{"compound": "adsorbate-free Co (0001) facet", "system": "surface Co atom (bonded to 9 Co, and to N and 2 Si of the adsorbate; level with the adsorbate-free surface's top heavy atom) beside intact adsorbed trisilylamine, surface coverage 1.19 nm⁻²", "method": "r²SCAN ΔSCF on r²SCAN+rVV10 geometries", "remark": "its lab check passed, but had no case like this; its calibration, in a metal, may not carry over; at best metastable, as a reacted form is lower; about the mean of a spin-split line", "Co 2p3/2 core-level binding energy (CLBE, Fermi-level reference, aligned to one measured peak) [eV]": 778.46}